Calculated properties

r2SCAN+rVV10 predicts that a neutral C interstitial in Pt3Se4 (R-3m) (28-atom cell) has a maximum atomic displacement in the host lattice of 0.926 Å. PBEsol+DMFT predicts that Mn₂FeAl (No. 225) (remark: not the ground state) has a largest long-lived d-shell local moment in the paramagnetic state of 2.067 μ_B and a maximum short-time (τ = 0) d-shell moment of 2.653 μ_B. WC gives a (0 0 1) slab of bct Sn (No. 139) (6.7 Å film) a computed band gap of 0.0 eV. When bulk Sn (α, Fd-3m) is measured, the band gap is 0.0 eV (0 K). PBEsol predicts that Hf₃Ti₃Ge₂Si (No. 189) has a near-Fermi-level density of states (DOS, window half-width ≈ 0.2 eV) of 0.501 states/eV per atom, a Voigt–Reuss–Hill shear modulus of 89.97 GPa, a Hill-averaged Young's modulus of 224.4 GPa, a C11 of 270.9 GPa, a C12 of 78.45 GPa and a C13 of 109.2 GPa.